Formula; System; Method; Remark; Monolayer formation energy per molecule from the uncoated substrate and the vapor (negative values favorable) [eV]; ΔE_rxn per unit area (vs uncoated surface + gas, negative if exothermic) [eV/nm²]; Work function of the surface without the monolayer [eV]
(110) face of bare molybdenum; ordered monolayer of the phosphonic acid C4H11O3P (R-PO(OH)2 → RPO3* + H2, R = butyl), packing density 4.77 molecules/nm², 1 per supercell; rev-vdW-DF2; not checked against measurements; -3.43; -16.3; 4.83